compound	system	functional	remark	result
Ir(111), with a quarter layer of O in fcc hollows (2×2)	etch step *Ir + *OH + HBr(g) → *Ir-Br + H2O(g) (HBr turning OH into H2O; once the site has reacted with 1 HBr), 1.02 nm² cell	RPBE//r2SCAN+rVV10	not checked against measurements; no saddle was found; the barrier from the intact adsorbed state is unknown; the reference surface relaxed to a lower form	overall barrier including desorption (largest rise from any state to a later one) 0.04 eV
outward N diffusion at Cu(111)	2.0 N atoms/nm², from its most stable site 2.15 to 4.3 Å deep to that up to 2.15 Å deep	RPBE on rescaled rev-vdW-DF2 geometries	-	effective barrier for the overall process, ZPE not included 1.28 eV